The reaction [C4H9S]* + Ru(tmm)(CO)3 → [C4H9S]Ru(tmm)(CO)2* + CO (Ru(tmm)(CO)3 = tricarbonyl(trimethylenemethane)ruthenium) at a full inhibitor layer of butanethiol (bound by BuSH → C4H9S* + H*; 0.7 per nm²) on dried amorphous SiO2, with strained, exposed Si and 1.4 free OH per nm² (1.45 nm² cell, gas at 10 Pa) was studied in transition-state theory on r2SCAN+rVV10 (remark: not checked against measurements; an unconfirmed saddle; one patch of a glass that a learned potential made; the slab has a lower form; with estimated vibrations), where its log10 of the net rate per site in s⁻¹ at 150 °C, ignoring competing reactions equals -15.0, its log10 of the net rate per site in s⁻¹ at 250 °C, ignoring competing reactions equals -12.3 and its log10 of the net rate per site in s⁻¹ at 350 °C, ignoring competing reactions equals -10.5.